First-principles data

At the DFT (r2SCAN) level, CoIr₃ (101) (space group I4/mmm, No. 139) (Co termination above Ir) shows a workfunction of 4.49 eV.